Relaxed structures from a DFT study of these cases, among others:
- the reaction 1/2 I2(g) → I(surface) on initially bare Au(100), after adsorbing 0.7 I per nm²
- the reaction I(g) → I(surface) on initially bare Au(100), after adsorbing 0.7 I per nm²
- the reaction HI(g) → I(surface) + 1/2 H2(g) on initially bare Au(100), after adsorbing 0.7 I per nm²
- the removal of one surface atom as Au(g) on initially bare Au(100), after adsorbing 0.7 I per nm²
- the removal of one surface atom as AuI(g) on initially bare Au(100), after adsorbing 0.7 I per nm²
- the removal of one surface atom as Au(g) on bare Au(100)
- the reaction 1/2 I2(g) → I(surface) on initially bare Au(100), after adsorbing 3.0 I per nm²
- the reaction I(g) → I(surface) on initially bare Au(100), after adsorbing 3.0 I per nm²

They can include metastable forms and reference structures, such as a clean host or a free molecule. Learned potentials proposed many of the starting structures, and made any amorphous part.

The surface at one coverage (Au80I), relaxed in r2SCAN+rVV10 with the first 32 atoms held:
81
Lattice="11.5975 0 0 0 11.5975 0 0 0 28" pbc="T T F"
Au 1.45 1.45 2
Au 4.349 1.45 2
Au 7.248 1.45 2
Au 10.148 1.45 2
Au 1.45 4.349 2
Au 4.349 4.349 2
Au 7.248 4.349 2
Au 10.148 4.349 2
Au 1.45 7.248 2
Au 4.349 7.248 2
Au 7.248 7.248 2
Au 10.148 7.248 2
Au 1.45 10.148 2
Au 4.349 10.148 2
Au 7.248 10.148 2
Au 10.148 10.148 2
Au 0 0 4.05
Au 2.899 0 4.05
Au 5.799 0 4.05
Au 8.698 0 4.05
Au 0 2.899 4.05
Au 2.899 2.899 4.05
Au 5.799 2.899 4.05
Au 8.698 2.899 4.05
Au 0 5.799 4.05
Au 2.899 5.799 4.05
Au 5.799 5.799 4.05
Au 8.698 5.799 4.05
Au 0 8.698 4.05
Au 2.899 8.698 4.05
Au 5.799 8.698 4.05
Au 8.698 8.698 4.05
Au 1.463 1.449 6.113
Au 4.337 1.449 6.113
Au 7.242 1.449 6.098
Au 10.155 1.449 6.098
Au 1.456 4.336 6.105
Au 4.344 4.336 6.105
Au 7.237 4.339 6.101
Au 10.159 4.339 6.101
Au 1.453 7.248 6.102
Au 4.346 7.248 6.102
Au 7.248 7.248 6.089
Au 10.149 7.248 6.089
Au 1.455 10.16 6.105
Au 4.344 10.16 6.105
Au 7.238 10.156 6.101
Au 10.159 10.156 6.101
Au 8.699 2.91 8.122
Au 2.9 5.788 8.14
Au 5.809 5.798 8.138
Au 8.699 5.801 8.138
Au 11.589 5.797 8.137
Au 2.9 8.709 8.14
Au 5.809 8.697 8.138
Au 8.699 8.692 8.137
Au 11.589 8.697 8.138
Au 8.699 11.584 8.122
Au 0.023 0.011 8.173
Au 2.9 0.033 8.228
Au 5.777 0.011 8.173
Au 0.023 2.885 8.175
Au 2.9 2.866 8.228
Au 5.777 2.885 8.175
Au 7.324 1.448 10.176
Au 10.074 1.448 10.176
Au 1.438 4.408 10.174
Au 4.362 4.408 10.174
Au 7.259 4.355 10.17
Au 10.14 4.355 10.17
Au 1.449 7.248 10.175
Au 4.351 7.248 10.175
Au 7.251 7.247 10.177
Au 10.147 7.246 10.176
Au 1.437 10.09 10.172
Au 4.363 10.09 10.172
Au 7.259 10.139 10.169
Au 10.139 10.139 10.169
Au 1.251 1.457 10.286
Au 4.549 1.457 10.286
I 2.9 1.402 12.453

A gas (AuI), relaxed in r2SCAN+rVV10:
2
AuI
Au 0 0.008 -1.235
I 0 -0.008 1.235

The surface at one coverage (Au80I4), relaxed in r2SCAN+rVV10 with the first 32 atoms held:
84
Lattice="11.5975 0 0 0 11.5975 0 0 0 28" pbc="T T F"
Au 1.45 1.45 2
Au 4.349 1.45 2
Au 7.248 1.45 2
Au 10.148 1.45 2
Au 1.45 4.349 2
Au 4.349 4.349 2
Au 7.248 4.349 2
Au 10.148 4.349 2
Au 1.45 7.248 2
Au 4.349 7.248 2
Au 7.248 7.248 2
Au 10.148 7.248 2
Au 1.45 10.148 2
Au 4.349 10.148 2
Au 7.248 10.148 2
Au 10.148 10.148 2
Au 0 0 4.05
Au 2.899 0 4.05
Au 5.799 0 4.05
Au 8.698 0 4.05
Au 0 2.899 4.05
Au 2.899 2.899 4.05
Au 5.799 2.899 4.05
Au 8.698 2.899 4.05
Au 0 5.799 4.05
Au 2.899 5.799 4.05
Au 5.799 5.799 4.05
Au 8.698 5.799 4.05
Au 0 8.698 4.05
Au 2.899 8.698 4.05
Au 5.799 8.698 4.05
Au 8.698 8.698 4.05
Au 4.337 1.447 6.105
Au 7.258 1.45 6.099
Au 1.449 1.456 6.101
Au 10.157 1.455 6.087
Au 1.446 4.343 6.102
Au 4.338 4.343 6.087
Au 7.236 4.348 6.1
Au 10.155 4.352 6.106
Au 1.437 7.249 6.099
Au 4.358 7.246 6.105
Au 7.246 7.254 6.102
Au 10.136 7.254 6.087
Au 1.459 10.148 6.099
Au 4.357 10.142 6.087
Au 7.248 10.141 6.101
Au 10.137 10.15 6.106
Au 0.006 0.015 8.141
Au 2.906 0.042 8.146
Au 5.76 2.875 8.109
Au 8.735 2.919 8.109
Au 2.89 5.784 8.14
Au 5.788 5.841 8.147
Au 8.688 5.812 8.142
Au 11.587 5.754 8.147
Au 2.936 8.674 8.109
Au 11.558 8.719 8.109
Au 5.804 11.582 8.14
Au 8.705 11.554 8.146
Au 0.032 2.919 8.227
Au 2.861 2.878 8.224
Au 5.831 8.677 8.225
Au 8.662 8.718 8.224
Au 10.098 1.446 10.146
Au 7.33 1.503 10.134
Au 4.396 4.347 10.143
Au 7.162 4.292 10.134
Au 10.193 7.245 10.145
Au 1.362 7.304 10.134
Au 1.531 10.092 10.134
Au 4.298 10.145 10.144
Au 7.084 10.218 10.25
Au 1.285 1.371 10.252
Au 4.563 1.461 10.252
Au 9.928 4.332 10.252
Au 1.613 4.424 10.252
Au 7.411 7.171 10.253
Au 4.128 7.256 10.254
Au 10.362 10.126 10.251
I 2.933 1.189 12.422
I 11.56 4.618 12.419
I 5.762 7.006 12.422
I 8.733 10.454 12.415

A gas (AuI3), relaxed in r2SCAN+rVV10:
4
AuI3
Au -0.196 -0.324 -0.007
I 2.216 0.592 0.07
I -0.549 2.234 0.004
I -1.472 -2.503 -0.067

The surface at one coverage (Au80I8), relaxed in r2SCAN+rVV10 with the first 32 atoms held:
88
Lattice="11.5975 0 0 0 11.5975 0 0 0 28" pbc="T T F"
Au 1.45 1.45 2
Au 4.349 1.45 2
Au 7.248 1.45 2
Au 10.148 1.45 2
Au 1.45 4.349 2
Au 4.349 4.349 2
Au 7.248 4.349 2
Au 10.148 4.349 2
Au 1.45 7.248 2
Au 4.349 7.248 2
Au 7.248 7.248 2
Au 10.148 7.248 2
Au 1.45 10.148 2
Au 4.349 10.148 2
Au 7.248 10.148 2
Au 10.148 10.148 2
Au 0 0 4.05
Au 2.899 0 4.05
Au 5.799 0 4.05
Au 8.698 0 4.05
Au 0 2.899 4.05
Au 2.899 2.899 4.05
Au 5.799 2.899 4.05
Au 8.698 2.899 4.05
Au 0 5.799 4.05
Au 2.899 5.799 4.05
Au 5.799 5.799 4.05
Au 8.698 5.799 4.05
Au 0 8.698 4.05
Au 2.899 8.698 4.05
Au 5.799 8.698 4.05
Au 8.698 8.698 4.05
Au 4.34 1.448 6.098
Au 10.146 1.44 6.098
Au 1.46 1.452 6.098
Au 7.251 1.459 6.098
Au 1.44 4.347 6.098
Au 7.247 4.339 6.098
Au 4.352 4.358 6.098
Au 10.158 4.351 6.098
Au 4.348 7.238 6.098
Au 10.138 7.246 6.098
Au 1.452 7.258 6.098
Au 7.258 7.25 6.098
Au 1.448 10.138 6.098
Au 4.359 10.15 6.098
Au 7.239 10.146 6.098
Au 10.15 10.157 6.098
Au 0.009 0 8.152
Au 5.8 0.007 8.152
Au 0 2.891 8.152
Au 2.9 2.907 8.152
Au 5.792 2.898 8.151
Au 8.707 2.899 8.152
Au 0.001 5.806 8.152
Au 2.892 5.798 8.152
Au 5.807 5.799 8.152
Au 8.698 5.79 8.152
Au 2.908 8.698 8.152
Au 5.799 8.69 8.152
Au 8.699 8.705 8.152
Au 11.59 8.697 8.151
Au 2.899 11.589 8.152
Au 8.691 11.596 8.152
Au 4.444 1.426 10.2
Au 7.271 1.353 10.2
Au 1.354 1.471 10.201
Au 10.125 1.543 10.2
Au 1.545 4.325 10.2
Au 4.372 4.252 10.2
Au 7.226 4.443 10.2
Au 10.052 4.37 10.2
Au 1.472 7.152 10.2
Au 10.243 7.224 10.2
Au 4.326 7.342 10.2
Au 7.153 7.27 10.201
Au 7.343 10.124 10.2
Au 10.17 10.051 10.2
Au 1.427 10.242 10.2
Au 4.254 10.169 10.2
I 2.9 1.439 12.457
I 7.241 2.898 12.457
I 0 4.343 12.457
I 4.342 5.797 12.456
I 8.699 7.238 12.457
I 1.442 8.697 12.457
I 5.798 10.142 12.457
I 10.14 11.596 12.456

The surface at one coverage (Au80I12), relaxed in r2SCAN+rVV10 with the first 32 atoms held:
92
Lattice="11.5975 0 0 0 11.5975 0 0 0 28" pbc="T T F"
Au 1.45 1.45 2
Au 4.349 1.45 2
Au 7.248 1.45 2
Au 10.148 1.45 2
Au 1.45 4.349 2
Au 4.349 4.349 2
Au 7.248 4.349 2
Au 10.148 4.349 2
Au 1.45 7.248 2
Au 4.349 7.248 2
Au 7.248 7.248 2
Au 10.148 7.248 2
Au 1.45 10.148 2
Au 4.349 10.148 2
Au 7.248 10.148 2
Au 10.148 10.148 2
Au 0 0 4.05
Au 2.899 0 4.05
Au 5.799 0 4.05
Au 8.698 0 4.05
Au 0 2.899 4.05
Au 2.899 2.899 4.05
Au 5.799 2.899 4.05
Au 8.698 2.899 4.05
Au 0 5.799 4.05
Au 2.899 5.799 4.05
Au 5.799 5.799 4.05
Au 8.698 5.799 4.05
Au 0 8.698 4.05
Au 2.899 8.698 4.05
Au 5.799 8.698 4.05
Au 8.698 8.698 4.05
Au 4.348 7.242 6.048
Au 7.242 1.447 6.11
Au 1.45 1.472 6.14
Au 4.332 1.455 6.088
Au 10.143 1.452 6.095
Au 1.445 4.348 6.107
Au 4.356 4.318 6.091
Au 7.286 4.313 6.113
Au 10.155 4.332 6.119
Au 1.428 7.249 6.094
Au 7.285 7.232 6.097
Au 10.154 7.237 6.058
Au 1.425 10.185 6.095
Au 4.345 10.179 6.091
Au 7.243 10.153 6.1
Au 10.139 10.171 6.127
Au 5.737 0.013 8.147
Au 2.927 5.811 8.107
Au 5.832 5.763 8.061
Au 11.587 5.826 8.15
Au 8.724 8.649 8.111
Au 0.008 8.747 8.143
Au 2.881 8.727 8.054
Au 5.774 8.661 8.088
Au 0.007 0.004 8.221
Au 2.834 0.019 8.2
Au 8.671 0.023 8.156
Au 2.936 2.925 8.198
Au 5.847 2.887 8.179
Au 8.679 2.9 8.24
Au 11.591 2.909 8.168
Au 8.726 5.724 8.193
Au 4.519 4.302 10.15
Au 4.368 7.243 10.113
Au 7.286 7.194 10.095
Au 1.418 7.337 10.104
Au 10.097 10.01 10.128
Au 7.242 10.135 10.069
Au 4.258 10.167 10.124
Au 4.434 1.438 10.23
Au 1.304 1.544 10.206
Au 10.073 1.515 10.233
Au 1.457 4.433 10.166
Au 10.169 7.17 10.233
Au 7.238 1.384 10.256
Au 10.176 4.339 10.25
I 6.936 4.901 11.527
I 1.948 9.594 11.538
I 2.937 5.662 12.214
I 6.037 8.959 12.202
I 2.822 1.576 12.441
I 10.299 11.451 12.397
I 10.661 3.832 12.886
I 10.057 7.678 12.916
I 6.859 1.662 12.969
Au 9.037 5.615 14.268
Au 5.943 11.278 14.332
I 7.289 7.295 15.403
I 8.293 3.789 15.966
I 5.106 9.602 16.072

A gas (AuI2, net moment 1 μB), relaxed in r2SCAN+rVV10:
3
AuI2
Au 0 0 -0.001
I 2.501 -0.036 0.018
I -2.501 0.036 -0.017

The surface at one coverage (Au80I16), relaxed in r2SCAN+rVV10 with the first 32 atoms held:
96
Lattice="11.5975 0 0 0 11.5975 0 0 0 28" pbc="T T F"
Au 1.45 1.45 2
Au 4.349 1.45 2
Au 7.248 1.45 2
Au 10.148 1.45 2
Au 1.45 4.349 2
Au 4.349 4.349 2
Au 7.248 4.349 2
Au 10.148 4.349 2
Au 1.45 7.248 2
Au 4.349 7.248 2
Au 7.248 7.248 2
Au 10.148 7.248 2
Au 1.45 10.148 2
Au 4.349 10.148 2
Au 7.248 10.148 2
Au 10.148 10.148 2
Au 0 0 4.05
Au 2.899 0 4.05
Au 5.799 0 4.05
Au 8.698 0 4.05
Au 0 2.899 4.05
Au 2.899 2.899 4.05
Au 5.799 2.899 4.05
Au 8.698 2.899 4.05
Au 0 5.799 4.05
Au 2.899 5.799 4.05
Au 5.799 5.799 4.05
Au 8.698 5.799 4.05
Au 0 8.698 4.05
Au 2.899 8.698 4.05
Au 5.799 8.698 4.05
Au 8.698 8.698 4.05
Au 4.354 1.448 6.119
Au 7.25 1.446 6.115
Au 1.438 1.458 6.086
Au 10.133 1.455 6.107
Au 4.353 4.345 6.068
Au 7.261 4.329 6.098
Au 1.431 4.353 6.108
Au 10.166 4.367 6.082
Au 1.447 7.249 6.095
Au 4.359 7.248 6.103
Au 7.261 7.236 6.099
Au 10.156 7.244 6.128
Au 4.346 10.139 6.075
Au 10.146 10.136 6.071
Au 1.422 10.157 6.099
Au 7.25 10.153 6.113
Au 2.845 0.015 8.101
Au 8.665 0.024 8.148
Au 2.878 2.9 8.118
Au 11.595 2.882 8.142
Au 2.932 5.83 8.099
Au 5.816 5.811 8.144
Au 8.691 5.804 8.139
Au 5.806 8.616 8.137
Au 0.011 8.692 8.145
Au 2.92 8.697 8.13
Au 8.684 8.68 8.145
Au 11.588 0.029 8.153
Au 5.841 2.859 8.16
Au 8.694 2.902 8.176
Au 0.018 5.796 8.226
Au 5.801 11.585 8.167
Au 4.261 4.403 10.043
Au 4.274 1.421 10.076
Au 10.174 1.366 10.11
Au 7.326 4.381 10.106
Au 4.356 10.108 10.107
Au 7.281 10.075 10.098
Au 1.516 10.217 10.122
Au 1.446 4.272 10.167
Au 10.114 4.341 10.232
Au 1.588 7.24 10.158
Au 10.132 7.251 10.161
Au 10.104 10.169 10.164
I 2.1 2.062 11.689
I 7.985 7.909 11.748
I 6.175 0.358 11.828
I 3.689 8.108 11.802
I 5.732 4.639 12.239
I 0.202 5.908 12.289
I 9.439 2.584 12.371
I 0.041 10.295 12.423
I 3.219 11.458 15.124
I 5.699 8.298 15.22
I 8.513 10.696 15.224
Au 5.863 11.065 15.193
Au 3.308 2.635 15.299
I 8.122 5.247 15.322
Au 8.432 7.917 15.318
I 6.033 2.234 15.417
I 3.605 5.303 15.368
I 0.622 2.757 15.463
Au 0.052 5.285 15.466
I 11.076 7.794 15.803
